Calculated properties

Within HSE06 on r²SCAN geometries, an H atom (of a hydroxyl; nearest O at 0.982 and 2.33 Å; its O has Ga at 1.93 Å (which has 4 O), Ga at 2.05 Å (5 O), In at 2.57 Å (5 O)) at interstitial H (charge +1; as a hydroxyl; nearest metals Ga at 2.3 Å, Ga at 2.5 Å, In at 3.2 Å, Ga at 3.4 Å and In at 3.5 Å) in amorphous InGaZnO4 quenched at 270 K/ps (remark: such values missed their lab check, which had only other elements; a learned potential made the glass; includes a lasting rearrangement of the glass) is found to have a quadrupole coupling C_Q of ²H of 0.252 MHz and a field-gradient asymmetry η of 0.07.